First-principles data

compound  space group  system  functional  remark  formation energy E_f [eV]
La2Ni2In  P4/mbm, tetragonal  neutral vacancy on the In sublattice, 30-atom supercell, elemental reference states  MACE-MPA-0 (machine-learned potential)  -  1.60
MnZnF4  Cmmm, orthorhombic  neutral vacancy on the F sublattice (next to 2 Mn and 1 Zn), 24-atom supercell, elemental reference states  PBE  -  4.78
GeSi5N8  I-4, tetragonal  neutral interstitial Li atom, 28-atom supercell, elemental reference states  PBE  -  3.87
Na3In  I4/mmm  neutral N interstitial, 32-atom cell, Na-rich  PBEsol  doubtful  0.50
cubic cadmium sulfide  F-43m, cubic  neutral vacancy on the S sublattice, supercell of 32 atoms, under cadmium-rich conditions  MACE-MPA-0+D3(BJ) (machine-learned potential)  -  1.43
Ti4NbN5  C2/m, monoclinic  neutral vacancy on the N sublattice (next to 1 Nb and 5 Ti), 30-atom supercell, elemental reference states  PBE  -  2.30
InAl2P2As  P3m1, trigonal  neutral vacancy on the As sublattice, 24-atom supercell, elemental reference states  PBE  doubtful: it includes the strain energy of another functional's geometry  1.50
rutile tin dioxide  P42/mnm, tetragonal  neutral O interstitial, supercell of 24 atoms, under tin-rich conditions  PBE  -  4.86
TiPt3SSe7  P3m1, trigonal  neutral vacancy on the Se sublattice (site 5 of 7), 36-atom supercell, elemental reference states  PBE+D3(BJ)  -  1.80
CdZnSe2  P-4m2, tetragonal  neutral Cd on the Zn site, biaxially strained by +3% in the (001) plane, supercell of 32 atoms, pure-element chemical potentials  WC  doubtful: it includes the strain energy of another functional's geometry  0.04
Mg2SnSiN4  C2, monoclinic  neutral Mg on the Si site, 32-atom supercell, elemental reference states  PBEsol  -  5.73
alpha-rhombohedral boron  -  neutral B interstitial, 48-atom supercell, elemental reference states  rev-vdW-DF2  doubtful: it includes the strain energy of another functional's geometry  4.88
SiC3  R3m, rhombohedral  neutral vacancy on the C sublattice (next to 4 C), -0.75% biaxial strain in the (0001) plane (cubic {111}), 28-atom supercell, Si-rich conditions  PBE+D3  doubtful: it includes the strain energy of another functional's geometry  4.86
TaMoTe4  P-6m2, hexagonal  neutral vacancy on the Ta sublattice, 24-atom supercell, elemental reference states  r2SCAN+rVV10  doubtful: it includes the strain energy of another functional's geometry  2.15
tungsten phosphide  P-6m2, hexagonal  neutral vacancy on the W sublattice, supercell of 36 atoms, under tungsten-rich conditions  LDA  doubtful: it includes the strain energy of another functional's geometry  1.46
SrAl2Si2  P-3m1, trigonal  neutral Al interstitial, 30-atom supercell, elemental reference states  r2SCAN  -  1.37
Ti3Se4  P63/m, hexagonal  neutral vacancy on the Se sublattice (4-fold site), supercell of 28 atoms, under selenium-rich conditions  PET-MAD-S 1.6 (machine-learned potential)  -  4.04
Si2CGe  P3m1  neutral Ge vacancy (site 3 of 3), 36-atom cell, from the pure elements  SCAN  doubtful: it includes the strain energy of another functional's geometry  -0.20
rock-salt rubidium hydride  -  neutral interstitial Cu atom, supercell of 32 atoms, under hydrogen-rich conditions  PBEsol  -  1.63
AuCuSb  Pmm2  neutral Au-on-Cu antisite (12-fold site), 24-atom cell, from the pure elements  PBE  doubtful: it includes the strain energy of another functional's geometry  0.34
BiCuSeO  P4/nmm, tetragonal  neutral vacancy on the Cu sublattice, 32-atom supercell, elemental reference states  SevenNet-0 (machine-learned potential)  -  -0.31
HfTiGe2O8  Immm  neutral O vacancy (next to 2 Ge and 1 Ti), 36-atom cell, from the pure elements  MACE-MPA-0 (machine-learned potential)  -  3.75
TaWMo  I4mm, tetragonal  neutral vacancy on the Ta sublattice, 27-atom supercell, elemental reference states  PBEsol  -  5.02
A15 Mo3Al  Pm-3n, cubic  neutral vacancy on the Mo sublattice, supercell of 32 atoms, under molybdenum-rich conditions  PBEsol  -  3.64